Calculated properties

| compound | case | theory | remark | result |
|---|---|---|---|---|
| diffusion of subsurface O toward the Al/Sc-terminated Al3Sc(111) surface | O overlayer of areal density 10.3 nm⁻² (9 atoms per cell), most weakly held atom rising from its optimal site 2.15 to 4.3 Å beneath the surface to its optimal site no more than 2.15 Å beneath it, remainder left adsorbed | BEEF-vdW + harmonic transition-state theory on rescaled rev-vdW-DF2 geometries and vibrations | not checked against measurements; the layer reconstructs the surface, and other reconstructions may be lower; a lower minimum on the inner side makes the barrier from there higher | log10 k (k in s⁻¹) at 200 °C 9.5; log10 k (k in s⁻¹) at 300 °C 10.1; log10 k (k in s⁻¹) at 400 °C 10.6 |
| gas-phase reaction cyclo[C(CH3)CH2CH2CH2CH2CH] → cyclo[C(CH3)CHCH2CH2CHCH] + H2 | - | transition-state theory on ωB97M-V//PBE0-D3(BJ) with Lindemann falloff | this method missed its lab check on main-group rates | base-10 logarithm of the reaction rate constant in s⁻¹ at 300 °C in N2 at 100 Pa -11.3 |
| inward N diffusion at stepped Mo(321) | 1.8 N/nm², most stable site at depth ≤ 2.15 Å → most stable site at 2.15–4.3 Å depth | r2SCAN+rVV10 + harmonic transition-state theory on rescaled rev-vdW-DF2 geometries and vibrations | - | log10 k (k in s⁻¹) at 200 °C -1.9; log10 k (k in s⁻¹) at 300 °C 0.7; log10 k (k in s⁻¹) at 400 °C 2.5 |
| hydrogenated amorphous SiC with 42 atomic percent hydrogen (simulated as Si40C44H60) | reaction Si-C + H2O → Si-OH + H-C of one molecule with one Si-C bond, at one 1.91 Å bond picked for a low product, with the attacked Si bonded to 1 H and 3 C, and the leaving C to 1 H and 3 Si at angles of 101°, 103° and 131° to the bond | transition-state theory on r2SCAN+rVV10 | not checked against measurements; the glass is a bond-switching model; may be several orders of magnitude too high; no tunnelling or back reaction | common logarithm of the rate constant in s⁻¹ at T = 25 °C, given a molecule neighboring the bond -10.9; reaction rate per bond at 25 °C in equilibrium with a gas reservoir at 1 bar (log10 of the value in s⁻¹) -15.6 |
| diffusion of subsurface H toward the Ni/Si-terminated NiSi(010) surface | axes b < a < c, 1.7 H atoms/nm², from its most stable site up to 2.15 Å deep to that on the surface, no tunneling | r2SCAN+rVV10 + harmonic transition-state theory on rescaled rev-vdW-DF2 geometries and vibrations | not checked against measurements | log10 k (k in s⁻¹) at 200 °C 11.9; log10 k (k in s⁻¹) at 300 °C 12.2; log10 k (k in s⁻¹) at 400 °C 12.3 |
| gas-phase reaction Mo(N(CH3)2)4 → MoH(N(CH3)2)3 + CH3NCH2 | - | transition-state theory on r2SCAN-D4//PBE0-D3(BJ) with Lindemann falloff | the same calculation in ωB97M-V missed its lab check on main-group rates; the saddle lies below the separated products; a ground state's spin is unsure; the products need a change of spin | base-10 logarithm of the reaction rate constant in s⁻¹ at 300 °C in N2 at 100 Pa 4.7 |
| gas-phase reaction Ru(CH2CHCH2)2(cod) → Ru(cod) + CH2CHCH2CH2CHCH2 | cod: 1,5-cyclooctadiene | transition-state theory on CCSD(T)//PBE0-D3(BJ) with Lindemann falloff | the same calculation in ωB97M-V missed its lab check on main-group rates; the saddle lies below the separated products | base-10 logarithm of the reaction rate constant in s⁻¹ at 300 °C in N2 at 100 Pa -8.9 |
| gas-phase reaction AlH3 → AlH + H2 | - | transition-state theory on PBE0-D3(BJ) with Lindemann falloff | the same calculation in ωB97M-V missed its lab check on main-group rates | base-10 logarithm of the reaction rate constant in s⁻¹ at 300 °C in N2 at 100 Pa -12.1 |